Simulation summary

ilmenite-type lithium tantalate in R-3 by DFT (PBE) -> energy relative to the C2/c phase -3.68 meV atom⁻¹
alpha-quartz silica by PBE+D2 (remark: doubtful: it includes the strain energy of another functional's geometry) -> energy relative to the C2/c phase -15.33 meV atom⁻¹
rutile germanium dioxide in P42/mnm by DFT (PBE) -> energy relative to the C2/c phase -90.03 meV atom⁻¹
ferroelectric lithium niobate by r2SCAN meta-GGA -> energy relative to the C2/c phase -57.80 meV atom⁻¹
post-perovskite magnesium metagermanate in Cmcm by r2SCAN meta-GGA (remark: doubtful: it includes the strain energy of another functional's geometry) -> energy relative to the C2/c phase 113.7 meV atom⁻¹
tetragonal antimony tetroxide in I41/amd by MS2 (remark: doubtful: it includes the strain energy of another functional's geometry) -> energy relative to the C2/c phase 252.4 meV atom⁻¹
fluorite-type tin dioxide by DFT-LDA -> energy relative to the C2/c phase -222.7 meV atom⁻¹
orthorhombic CoCdO3 in Pnma by LAK (remark: doubtful: it includes the strain energy of another functional's geometry) -> energy relative to the C2/c phase 26.26 meV atom⁻¹
orthorhombic tantalum pentoxide in Cmmm by DFT (PBEsol) -> energy relative to the C2/c phase 7.84 meV atom⁻¹
ε-vanadyl phosphate in Cc by PET-OMat-S+D3(BJ) (machine-learned potential) -> energy relative to the C2/c phase -41.24 meV atom⁻¹